Calculated properties

rocksaline MoMgN$_{2}$; r2SCAN+rVV10; bulk modulus 269 GPa
Ni$_{8}$Gd$_{7}$SbO$_{16}$ (P$\bar{1}$, No. 2); DFT (r2SCAN); energy of formation -2.15 eV per atom
Ba2ScPaO6 (Fm-3m), (210) surface, slab: large; the study of adsorption in HSE06+D4 (starting from r2SCAN's structures); adsorption energy of CO by HSE06+D4 -1.18 eV
TiNi27Si26 (Pm-3m); DFT (r2SCAN); net moment 0.00 μB per atom
SnGe7 (P-43m), (331) surface; r2SCAN+rVV10; surface energy 1.24 J/m²
Al$_{3}$InP$_{4}$ (P$\bar{4}$3m, No. 215), Zn$_{\mathrm{In}}$ defect; the study of a defect (r2SCAN, against HSE06's band edges); defect's formation energy in mid-gap, under the growth that favours it 0.17 eV
Ca$_{8}$Mg$_{8}$SiO$_{32}$As$_{7}$F$_{8}$(001) surface (C2, No. 5); DFT (r2SCAN); surface energy 0.95 J/m²
GaRhLi$_{2}$(110) surface (F$\bar{4}$3m, No. 216); DFT-PBEsol; surface energy 1.16 J/m²